r²SCAN+rVV10//rev-vdW-DF2 predicts that the reaction Al(C2H5)3F* + RuF4* → Al(C2H5)2F* + Ru(C2H5)F4* on Al/Ru-terminated RuAl(110) (remark: this method puts whole depositions too far uphill; a bond is so stretched that an adsorbate may be little more than its pieces; the energy of spin polarization is rev-vdW-DF2's; the slab's lower magnetic state isn't used) has a reaction energy (each species adsorbed separately) of -0.21 eV.